First-principles data

the reaction Ru(CH2CHCHCH2)(PhEt)* → Ru(cyclo[C(CHCH3)CHCHCHCHCH])(CH2CHCHCH2)* + H* on Ru(0001), PhEt: ethylbenzene | RPBE//rev-vdW-DF2 | energy barrier for the surface reaction from the adsorbed initial state 0.56 eV | apparent activation energy relative to the gas-phase reactant 0.15 eV
amorphous InGaZnO4 generated with a cooling rate of 3 K/ps, O atom (bonded to 3 In; 3.30 Å from the defect) at interstitial H (charge +1; as a hydroxyl; nearest metals Ga at 2.5 Å, Ga at 2.5 Å, In at 2.7 Å, In at 2.7 Å and In at 3.0 Å) | LAK on r2SCAN geometries (remark: such values missed their lab check; a learned potential made the glass) | ¹⁷O quadrupolar coupling constant C_Q 4.38 MHz
V_O complex with 2 N replacing 2 neighboring O, near the a-HfO2/a-InGaZn4O7 interface, 0.6 Å from interface 1 on the amorphous InGaZn4O7 side | TASK (remark: one site in one model; a metastable level in HSE06; the glass itself may hold the carrier; the same calculation in HSE06 missed its lab check) | thermodynamic charge-state transition energy (-1/-2) measured from the valence band top of amorphous InGaZn4O7 2.03 eV
the reaction Si2H6* → SiH3SiH2* + H* on Ir(111) precovered with 3.1 acac per nm², 1.61 nm² cell, acac: acetylacetonate | harmonic transition-state theory on RPBE//rev-vdW-DF2 (remark: the layer rearranges into a lower form than its reference; the layer rearranges into a higher form than its reference, and a lower one may exist; the layer has a lower arrangement that the search missed; the barrier may be too high, as the path starts above the reactants' lowest state; the search may have missed a lower arrangement of the layer; the saddle is mainly another motion than the bond's breaking) | log10 of the reverse rate constant in s⁻¹ at 300 °C, per site at unit coverages 0.3
bare hexagonal La2O3(0001), reaction La* + MoF6(g) → [1 Mo in La's place, with 3 F adsorbed]* + LaF3(g) at a top La atom (originally bonded to 6 O), 1.20 nm² cell | rev-vdW-DF2//r2SCAN+rVV10 (remark: not checked against measurements) | reaction energy ΔE of the surface conversion -4.19 eV
corundum (alumina), vacancy–Si complex (V_Al–Si_Al), charge -1, spin 1/2, about C1 symmetry, nucleus: O with 3 Al at 1.77 to 1.84 Å, 2.7 Å from the atom with the most spin | HSE06 hybrid DFT | smallest-magnitude principal value of the ¹⁷O hyperfine tensor 0.13 MHz | ¹⁷O HFC principal value Aii (second largest in magnitude) 0.16 MHz | ¹⁷O A-tensor eigenvalue of largest magnitude -13.9 MHz | core-polarisation term of the isotropic ¹⁷O HFCC 3.56 MHz
CaNi2P2 in I4/mmm | RPBE (remark: not checked against measurements) | square of the intraband plasma energy along the a axis 16.9 eV² | square of the intraband plasma energy along the c axis 25.5 eV²
a-SiO2 slab with 4.1 surface OH per nm², tetrakis(tert-butoxo)hafnium adsorbed on a full inhibitor layer of trimethoxy(propyl)silane (bound by Si(nPr)(OMe)3 + H* → SiC5H13O2* + CH4O; 2.8 per nm²), A = 1.45 nm² per cell | transition-state theory on HSE06-D3(BJ)//r2SCAN+rVV10 (remark: not checked against measurements; one patch of a glass that a learned potential made; the slab has a lower form; with estimated vibrations) | log10(k_des/s⁻¹) for molecular desorption at 150 °C 11.6
gas-phase dissociative ionization e⁻ + SeH(NHMe) → Se(NHMe)⁺ + H + 2 e⁻ | B2GP-PLYP-D3(BJ)//ωB97X-D3(BJ) (remark: not checked against measurements) | Eth (thermochemical, 0 K) 10.67 eV
porous OSG (SiCOH) with CH3/Si = 2/3 (Si27C18O45H54 cell), one CO molecule, guest at the saddle point, in the migration bottleneck of one glass model, centred 3.03 Å from the nearest atom before gas insertion, tightest contact O to H 2.97 Å | r2SCAN+rVV10 (remark: the glass is a bond-switching model; the gas only turns or shifts at the saddle; the top is approximate, as no saddle converged) | QTAIM charge of the molecule -0.01 e | bond distance within the molecule 1.136 Å | maximum host-atom displacement 0.15 Å | strain energy of the glass network 0.00 eV
bare GaN(10-10), etch step HF(g) → F (on 1 Ga) + H (on 1 N) (HF splitting its H-F bond, starting over Ga and N), 0.99 nm² cell | r2SCAN+rVV10 | vibrational zero-point correction to the product energy with respect to the infinitely separated reactants 0.12 eV
ionizing collision of an electron with a free ZrF(OH)2 molecule producing Zr(OH)2 + F⁺ + 2e | CCSD(T)//ωB97X-D3(BJ) (remark: not checked against measurements; a ground state's spin is unsure) | Eth (thermochemical, 0 K) 24.34 eV